Formula & Space group & Case & Method & Remark & Result \\
\hline
hydroxylated bixbyite Y2O3(111), with 3.1 bridging OH per nm² & - & band of the antisymmetric C-H stretch of CH3 bonded to Si (6 modes per cell) at the reacting site after the step O-H* + SiMe3(NMe2) → O-SiMe3* + HNMe2, 1.9 nm² cell & DFT (PBEsol) & the product may have lower forms & mean length of the stretching bonds 1.106 Å \\
monoclinic hafnium dioxide & No. 14 & zirconium on the hafnium site complexed with aluminum on the hafnium site (Zr$_\text{Hf}$–Al$_\text{Hf}$), charge -1, atom: O with 1 Al at 1.94 Å, 1 Zr at 2.09 Å and 1 Hf at 2.14 Å, 1.9 Å from the defect & r2SCAN ΔSCF & such values missed their lab check & core-level O 1s binding-energy shift (relative to the same site in the perfect crystal) -0.42 eV; core-level O 1s binding-energy shift (relative to the mean over O's sites in the perfect crystal) -0.67 eV; initial-state part of the O 1s shift (relative to the same site in the perfect crystal) -0.39 eV; final-state (screening) part of the O 1s shift (relative to the same site in the perfect crystal) -0.03 eV \\
Ge(111) surface with each topmost Ge atom bonded to one H atom & - & etch step Cl2(g) → Cl (on a further Ge) + Cl (on the site's neighbour Ge), with the surface's Ge-Ge and Ge-Ge parted, and Ge-H formed (the first reaction of Cl2 near the Ge-Ge back bond of (*Ge)3GeH), cell area 1.25 nm² & r2SCAN+rVV10 & - & zero-point correction to the activation barrier (from the adsorbed state) -0.01 eV; zero-point correction to the transition-state energy (relative to the separated reactants) 0.01 eV; zero-point correction to the adsorption energy before reaction 0.02 eV; zero-point correction to the reaction energy (from the separated reactants to the product) 0.02 eV \\
reaction Ni(EtCp)2* → Ni(cyclo[C(CHCH3)CHCHCHCH])(EtCp)* + H* on Al/Ni-terminated NiAl(110) precovered with 7.3 CH3 per nm² & - & supercell area of 1.64 nm² & r2SCAN+rVV10//rev-vdW-DF2 & the same calculation in rev-vdW-DF2 missed its lab check on clean surfaces' barriers & activation barrier from the adsorbed reactant 1.40 eV; energy of the transition state relative to the gas-phase reactant 0.56 eV; energy of the transition state less that on the clean surface, both relative to the gas 0.47 eV \\
Rh at the Cu(111)/β-Si$_{3}$N$_{4}$(0001) coincidence interface & - & 1 solute per 0.50 nm², 9:1 surface unit cell match, twist angle 0°, Si$_{3}$N$_{4}$ strain -0.3% and -0.3% & r2SCAN meta-GGA & this method missed its lab check; an idealized interface, with no sites tried inside the Si3N4; the conductor would break within itself first; the fracture surfaces are metastable & Rice-Wang change in the work of separation per solute atom (negative if embrittling) (solute on the Cu fracture surface) 0.38 eV; change in the work of separation per area (solute on the Cu fracture surface) 0.12 J/m² \\
layered hexagonal (held flat) Al0.75Sc0.25N with Hf on 6.25% of the cation sites and compensating vacancies on 2.08% of the cation sites & - & clamped to the wurtzite phase's (0001) plane at -2% biaxial strain, one quasi-random Al32Sc12Hf3N48 cell & r2SCAN meta-GGA & not checked against measurements & lattice constant a 3.211 Å; lattice constant c 4.639 Å \\
amorphous In-Ga oxide (In:Ga = 1:2) & - & Ga atom (bonded to 4 O; 3.93 Å from the defect) at an O vacancy holding one H (charge -1; as H on metal; the missing O was bonded to 2 In and 2 Ga; nearest metals In at 1.8 Å, Ga at 2.0 Å, In at 2.1 Å, Ga at 2.5 Å and Ga at 3.7 Å) & HSE06 on r2SCAN geometries & such values missed their lab check; a learned potential made the glass; metals trap two of the electrons, and in HSE06 such forms are almost never as stable as charge +1; the sign means little, as η is near 1 & quadrupole coupling C_Q of ⁷¹Ga -26.9 MHz \\
threefold-coordinated Ge atom with one dangling bond and three O neighbours, near the interface between GeO$_{2}$ and Ge(001) & - & 3.7 Å into the amorphous GeO2 from interface 2, total charge 0, reaction: Ge• + H2O → Ge-OH + H & HISS + transition-state theory with a kT/h prefactor & one path at one site in one model; the released atom ends up bonded, not free; the reactants have a lower arrangement; not checked against measurements & log10 of the zero-point-corrected forward rate per second (at 125 °C) -6.7; log10 of the zero-point-corrected forward rate per second (at 400 °C) 1.5 \\
Hf diffusion in bulk fcc Rh & - & - & RPBE & the same calculation in r2SCAN missed its lab check & activation energy including any defect formation 3.28 eV \\
aluminium nitride & - & scandium on the aluminum site complexed with magnesium on the aluminum site (Sc$_\text{Al}$–Mg$_\text{Al}$), charge 0, spin 1/2, about Cs symmetry, nucleus: Al with 4 N at 1.89 to 1.90 Å, 2.86 Å from the atom with the most spin & DD-PBE0 on HSE06 geometries & the isotropic part lacks core polarization & isotropic ²⁷Al hyperfine coupling a 8.18 MHz; axial ²⁷Al hyperfine coupling b (A∥ = a + 2b) 0.42 MHz \\
amorphous In-Ga-Zn oxide (In:Ga:Zn = 3:1:1) & - & O atom (neighbours In at 2.09 Å (which has 6 O), In at 2.21 Å (5 O), In at 2.22 Å (6 O), Zn at 2.37 Å (5 O); 2.62 Å from the defect) at an O vacancy with one H 2.2 Å away (charge -1; as H on metal; the missing O was bonded to 2 In and 1 Zn; the metals nearest to the vacant site are In at 1.6 Å, Zn at 1.7 Å, In at 2.4 Å, Ga at 3.3 Å and In at 3.5 Å) & r2SCAN meta-GGA & such values missed their lab check; a learned potential made the glass; it may ionize in a larger cell; metals trap two of the electrons, and in HSE06 such forms are almost never as stable as charge +1; the sign means little, as η is near 1 & quadrupole coupling C_Q of ¹⁷O -3.31 MHz; field-gradient asymmetry η 0.94 \\
amorphous In-Zn-O with In:Zn = 1:2 & - & Zn atom (bonded to 4 O; 2.12 Å from the defect) at an O vacancy (charge 0; the missing O was bonded to 5 Zn; nearest metals Zn at 1.7 Å, Zn at 1.8 Å, Zn at 2.0 Å, Zn at 2.1 Å and Zn at 2.5 Å) & LAK on r2SCAN geometries & such values missed their lab check; a learned potential made the glass; it may ionize in a larger cell & quadrupole coupling C_Q of ⁶⁷Zn 21.9 MHz \\